DFT results

Mg6S3Se2Te [P4/mmm]
functional: DFT-PBEsol
remark: doubtful: it includes the strain energy of another functional's geometry
ΔE_f: -1.28 eV per atom

ScPbAsBr2 [P-6m2]
functional: rVV10
ΔE_f: -0.73 eV per atom

rhombohedral ReW3 [R-3m]
functional: vdW-DF-C09
remark: doubtful: it includes the strain energy of another functional's geometry
ΔE_f: 0.05 eV per atom

hexagonal Sn2Mn3Ti3 [P-6m2]
functional: SCAN
remark: doubtful: it includes the strain energy of another functional's geometry
ΔE_f: -0.21 eV per atom

trigonal MoZrN2 [P-3m1]
functional: optB86b-vdW
remark: doubtful: it includes the strain energy of another functional's geometry
ΔE_f: -1.06 eV per atom

gamma-pentaniobium trisilicide
functional: DFT (LDA)
remark: doubtful: it includes the strain energy of another functional's geometry
ΔE_f: -0.61 eV per atom
measured: Nb5Si3 (I4/mcm): formation enthalpy -485.3 kJ/mol (298 K)

orthorhombic TaY3O7 [Cmcm]
functional: SevenNet-0 (machine-learned potential)
ΔE_f: -3.43 eV per atom

hexagonal Nb3Al3N8 [P-6]
functional: DFT-PBE
ΔE_f: -1.15 eV per atom

rhombohedral CdPbSe2 [R3m]
functional: revPBE
remark: doubtful: it includes the strain energy of another functional's geometry
ΔE_f: -0.54 eV per atom

tetragonal Ag3Ir3Sb2 [P4mm]
functional: DFT-PBE
remark: doubtful: it includes the strain energy of another functional's geometry
ΔE_f: 0.20 eV per atom

orthorhombic GaYPSb [Pmm2]
functional: PET-OMAD-S (machine-learned potential)
ΔE_f: -0.40 eV per atom

rhombohedral TiBiO3 [R3m]
functional: DFT-PBEsol
ΔE_f: -2.06 eV per atom

AlB7Sb8 [P-6m2]
functional: PBE+D3(BJ)
ΔE_f: 0.92 eV per atom

orthorhombic Mn4KRbAs4 [Cmmm]
functional: DFT-PBE
ΔE_f: -0.35 eV per atom

hexagonal SnY2NiS6 [P-6m2]
functional: DFT-PBE
ΔE_f: -1.08 eV per atom

PtCo3GeS2 [R-3m]
functional: MACE-MPA-0 (machine-learned potential)
ΔE_f: -0.09 eV per atom

Pb2ZrTiO6 [Pmm2], started as Pmm2
functional: SevenNet-l3i5+D3(BJ) (machine-learned potential)
ΔE_f: -2.42 eV per atom

orthorhombic ordered In0.5Ga0.5Sb [Ima2]
functional: DFT (LDA)
ΔE_f: -0.11 eV per atom

rhombohedral AlLuLa2O6 [R-3]
functional: DFT-PBEsol
ΔE_f: -3.39 eV per atom

KVH3 [Pm-3m]
functional: DFT-PBE
ΔE_f: -0.05 eV per atom

BiGaO3 [C2/m]
functional: DFT (LDA)
remark: doubtful: it includes the strain energy of another functional's geometry
ΔE_f: -1.65 eV per atom

trigonal ordered Mg0.25Zn0.75O [P3m1]
functional: DFT-PBEsol
ΔE_f: -1.80 eV per atom

GST124 (GeSb2Te4), 2D slab
functional: r2SCAN+rVV10
remark: doubtful: it includes the strain energy of another functional's geometry
ΔE_f: -0.05 eV per atom

rhombohedral Cd5LiO3F5 [R3m]
functional: DFT-PBEsol
ΔE_f: -1.71 eV per atom